- I$_3$P [P6$_3$]: r2SCAN+D4 density 4.17 g/cm^3, ΔE vs. competing phases 14 meV atom⁻¹ [experimental value: density 4.18 g/cm³ (hexagonal, X-ray density)]
- inverse perovskite AlNSc$_3$: r2SCAN atomic volume 17.1 A^3/atom
- B$_2$Co$_2$MgNi [P6$_2$22]: r2SCAN K$_0$ 219 GPa
- K$_5$P$_9$Ru$_8$ [C2/m]: r2SCAN+rVV10 net magnetic moment μ 0.00 Bohr magnetons per atom
- ZnCoSnSe4 [I-42m]: a study of an altermagnet's splitting in HSE06 (with r2SCAN's k-mesh correction) HSE06 mean altermagnetic band splitting 0.086 eV
- FHf$_2$InO$_5$ [Imm2]: HSE06 net magnetic moment μ 0.00 Bohr magnetons per atom
- NiRhF7 [C2/m]: r2SCAN+U net magnetic moment μ 0.00 Bohr magnetons per atom
- EuCo5P3 [Cmcm]: PBE shear modulus 92.5 GPa, tensile modulus 236 GPa
- Ca$_2$Ge$_2$Mn [I4$_1$/amd]: r2SCAN ΔE$_f$ -0.65 eV/atom
- Ag$_5$F$_8$Na$_2$ [C2/m]: r2SCAN ΔE$_f$ -1.63 eV/atom
- CSi$_3$Ti$_5$ [P6$_3$/mcm]: PBE density 4.46 g/cm^3, ΔE vs. competing phases -25 meV atom⁻¹, cohesive energy 6.16 eV/atom, density of states at the Fermi level 0.62 per eV per atom
- Ag$_2$SnTe$_3$ [C2/m]: r2SCAN+rVV10 net magnetic moment μ 0.00 Bohr magnetons per atom
- K$_{15}$Pb$_2$ [I4/mmm]: r2SCAN atomic volume 66.4 A^3/atom
- O$_3$SrZr [Imma]: r2SCAN computed energy band gap 4.15 eV
- La$_5$Sb$_3$ [P6$_3$/mcm]: PBE atomic volume 33.0 A^3/atom
- antifluorite Rb$_2$Se [Fm$\bar{3}$m]: r2SCAN+rVV10 net magnetic moment μ 0.00 Bohr magnetons per atom